DFT results

MoZnInF6 [P312], neutral H_i, cell size N_atoms = 27 by LDA → M_tot per cell 8 μ_B, highest spin moment of any atom 2.382 μ_B
SnSi5N8 [Pm], In_Si (site 5 of 5), 1-in-10 replacement by r2SCAN → M_tot per cell 0.998 μ_B, highest spin moment of any atom 0.385 μ_B
H6AsNO4 [I-42d], S_N, 1-in-4 replacement by r2SCAN → M_tot per cell 1 μ_B
Cs3RbCd2Pb2 [Pm], Tl substituting for Pb (site 2 of 2), 1 in 8 by r2SCAN → M_tot per cell 1 μ_B, highest spin moment of any atom 0.128 μ_B
La2SiO5 [P21/c], Ca substituting for La (8-fold site), 1 in 8 by PBEsol (remark: doubtful: the moment doesn't fit the electron count, so bands are partly filled on this k-mesh) → M_tot per cell 0.895 μ_B, highest spin moment of any atom 0.164 μ_B
ZrSn2S6 [P-31m], As_S, 1-in-18 replacement by rVV10 (remark: doubtful) → M_tot per cell 0.333 μ_B, highest spin moment of any atom 0.121 μ_B
Be2H3BO5 [P1], neutral V_Be (site 1 of 2), cell size N_atoms = 33 by LDA → M_tot per cell 1.999 μ_B, highest spin moment of any atom 0.401 μ_B
Tl4SiS4 [Cc], Hg_Tl (site 1 of 4), 1-in-16 replacement by rMS-RPBEl → M_tot per cell 1 μ_B, highest spin moment of any atom 0.217 μ_B